According to r²SCAN, Ca2PdCu3Ga4 (P-4m2) has a lightness in the CIE L*a*b* color space of 90, a CIELAB a* of -2, a CIELAB b* of 7 and a CIELAB chroma C* of 7.

According to r²SCAN, tetragonal Ca2Ni3AuGe4 (P-4m2, tetragonal) has a lightness in the CIE L*a*b* color space of 79, a CIELAB a* of 2, a CIELAB b* of 11 and a CIELAB chroma C* of 11.

According to r²SCAN, tetragonal ordered ZrPdAgIn0.5Al0.5 (P-4m2, tetragonal) has a lightness in the CIE L*a*b* color space of 71, a CIELAB a* of -2, a CIELAB b* of 5 and a CIELAB chroma C* of 5.

At the r²SCAN level, Y2ScGa9 (P4/mmm) shows a lightness in the CIE L*a*b* color space of 88, a CIELAB a* of -3, a CIELAB b* of 1 and a CIELAB chroma C* of 3.